Simulation summary

Within DFT (r2SCAN), Pr3Th4N7 (R3, No. 146) is found to have a lowest of the three principal plasma energies of 4.37 eV, a principal plasma energy ratio ħω_p,mid/ħω_p,max of 1, an α_sol (flat surface) of 44 %, a visible light transmission (VLT) at 10 nm film thickness of 87 %, a plasmonic figure of merit −ε′/ε″ at 633 nm of 0.96 and an optical reflectivity at a wavelength of 633 nm of 46 %.
Within DFT (PBEsol), Sc2Hf5N8 (I4/mmm, No. 139) (wavelength: 633, thickness: 10) is found to have a lowest of the three principal plasma energies of 4.83 eV, a principal plasma energy ratio ħω_p,mid/ħω_p,max of 1, a width of the transparency window above the lowest plasmon of 0.34 eV, an optical reflectivity at a wavelength of 633 nm of 12 %, a plasmonic figure of merit −ε′/ε″ at 633 nm of 0.00 and a CIE L* of 53.
In2GaO4 (Fd-3m, No. 227) was studied in r2SCAN+rVV10, where its lowest of the three principal plasma energies equals 3.60 eV, its principal plasma energy ratio ħω_p,mid/ħω_p,max equals 1, its α_sol (flat surface) equals 59 %, its visible light transmission (VLT) at 10 nm film thickness equals 87 %, its plasmonic figure of merit −ε′/ε″ at 633 nm equals 0.02 and its optical reflectivity at a wavelength of 633 nm equals 18 %.